Ba2PtCuZn6 intermetallic (R-3m) / DFT-r2SCAN / reflectance (450 nm) 43 % / reflectance (550 nm) 58 % / reflectance (633 nm) 59 % / reflectance (650 nm) 59 %
Pd3Ga2S2 (palladium gallium sulfide) (R-3m) / DFT-r2SCAN / reflectance (450 nm) 39 % / reflectance (550 nm) 41 % / reflectance (633 nm) 46 % / reflectance (650 nm) 48 %
MgCu4Zn8 intermetallic (I4/m) / DFT-r2SCAN / reflectance (450 nm) 71 % / reflectance (550 nm) 66 % / reflectance (633 nm) 64 % / reflectance (650 nm) 64 %
YCu3Ga2 (Cmmm) / DFT-r2SCAN / reflectance (450 nm) 45 % / reflectance (550 nm) 54 % / reflectance (633 nm) 52 % / reflectance (650 nm) 52 %
Sn2PO4 (C2) / r2SCAN+rVV10 / reflectance (450 nm) 33 % / reflectance (550 nm) 36 % / reflectance (633 nm) 38 % / reflectance (650 nm) 38 %
TaCu2Zn intermetallic (P4mm) / DFT-r2SCAN / reflectance (450 nm) 41 % / reflectance (550 nm) 42 % / reflectance (633 nm) 58 % / reflectance (650 nm) 61 %
Sc4AgGa2Al intermetallic (R-3m) / DFT-r2SCAN / reflectance (450 nm) 50 % / reflectance (550 nm) 53 % / reflectance (633 nm) 55 % / reflectance (650 nm) 55 %
LaPd2Sn2 (C2/m) / DFT-r2SCAN / reflectance (450 nm) 35 % / reflectance (550 nm) 43 % / reflectance (633 nm) 50 % / reflectance (650 nm) 51 %